crystal, space group, system, method, result
La4Ni2Zn2BC, I4/mmm, -, SCAN+rVV10, density of states N(E) averaged over approximately EF ± 0.4 eV 0.691 states/eV per atom
rhombohedral perovskite LaCuO3, -, [0001] axis strained uniaxially by -1.2%, HSE06 hybrid DFT, theoretical VBM–CBM gap 0.00 eV
full-Heusler ZrRu2Sn, -, -, r2SCAN meta-GGA, density of states N(E) averaged over approximately EF ± 0.4 eV 0.199 states/eV per atom
LaRu2GeAs, I4mm, -, PET-OMat-S (machine-learned potential), formation enthalpy -0.73 eV atom⁻¹